Simulation summary

formula  space group  system  functional  result
BiSbSe2Te  R3m  sheet, 1 layer  r²SCAN+D3(BJ)  cleaving energy 0.33 J m-2
Al2SeS  R3m  isolated sheet, 2 layers  LDA  computed E_gap 1.62 eV